{"formula": "otherwise H-covered Si(001)-2×1", "case": "reaction GeH3SiH3(g) → GeH3* + SiH3* (dissociative adsorption) at neighbouring atoms of two dimers in one row (bare Si and bare Si), 2.36 nm² cell", "xc": "r²SCAN+rVV10", "remark": "this method missed its lab check on barriers; other bonds change too; the product isn't quite the equation's", "reverse barrier [eV]": 1.16}
{"formula": "amorphous Si₃N₄ substrate covered with NH₂ at 4.3 per nm² and NH at 4.3 per nm²", "case": "etch step (*N)3Si(NH2) + HF(g) → (*N)2SiF(NH2) + *NH (HF breaking the Si-N back bond, with a neighbouring group of the surface as the proton's relay), reacting Si initially has N nearest neighbors at 1.72, 1.75, 1.77 and 1.77 Å and loses its bond to the one at 1.77 Å, 1.16 nm² cell", "xc": "HSE06-D3(BJ)//r²SCAN+rVV10", "remark": "r2SCAN+rVV10 missed its lab check on barriers; a barrierless path may exist; a higher saddle may lie on the way; its edge-sharing tetrahedra may be unusually reactive; one patch of a glass that a learned potential made; one site of one small amorphous model; the saddle covers only a later part of the step; the saddle covers only part of the step; the surface is metastable, as it has a lower form", "reverse barrier [eV]": 2.29}
{"formula": "Ge(110) with a monolayer of H (one on each outermost Ge atom)", "case": "etch step (*Ge)(*GeH)2Ge• + BCl3(g) → (*Ge)(*GeH)2GeCl + BCl2(g) (the dangling bond taking Cl from BCl3), 1.36 nm² surface cell", "xc": "HSE06-D3(BJ)//r²SCAN+rVV10 with a ωB97M-V cluster correction", "remark": "r2SCAN+rVV10 missed its lab check on barriers; semilocal DFT tends to lower or remove radicals' barriers; the product is barely a minimum", "reverse barrier (from the adsorbed products) [eV]": 0.04}
{"formula": "bare GaAs(110)", "case": "etch step *GaF + HF(g) → *GaF-F + H (on 1 As) (HF splitting its H-F bond; once the site has reacted with 1 HF), 1.35 nm² cell", "xc": "r²SCAN+rVV10", "remark": "not checked against measurements; a higher saddle may lie on the way; other bonds change too; the product isn't quite the equation's; the saddle covers only a later part of the step; the saddle covers only part of the step", "reverse barrier [eV]": 0.53}
{"formula": "low-cristobalite SiO₂(101) carrying 4.9 single (Q³) SiOH groups per 100 Å²", "case": "reaction Zr-O-H* + SiH3(NiPr2) → Zr-O-SiH3* + HNiPr2 (next cycle's ligand exchange; following O-H* + ZrCl4 → O-ZrCl3* + HCl and then O-ZrCl3* + H2O → O-ZrCl2(OH)* + HCl and then O-ZrCl2(OH)* + H2O → O-ZrCl(OH)2* + HCl and then O-ZrCl(OH)2* + H2O → O-Zr(OH)3* + HCl; the grafted Zr is bonded to one O and one OH of the surface), 1.63 nm² supercell", "xc": "RPBE//r²SCAN+rVV10", "remark": "r2SCAN+rVV10 missed its lab check on barriers; a higher saddle may lie on the way; the by-product is still bonded", "reverse barrier (largest rise from a minimum to a saddle) [eV]": 0.80, "overall barrier (largest rise from any state to a later one, desorption included) [eV]": 0.66}